{"compound": "Rh(111) (clean surface)", "system": "surface Rh atom (bonded to H and 9 Rh, and to C of the adsorbate; level with the adsorbate-free surface's top heavy atom; one of 2 alike) beside reacted SiMe3(NHSiMe3) (split into C4H13NSi2 (on Rh) and 2 × CH3 (on Rh)), surface coverage 1.01 nm⁻²", "method": "r2SCAN+rVV10", "remark": "other products may be lower", "rhodium–hydrogen bond length [Å]": 1.82, "shortest Rh–Rh bond length [Å]": 2.62, "longest Rh-Rh bond distance [Å]": 2.76, "bond length between surface Rh and adsorbate C [Å]": 2.29}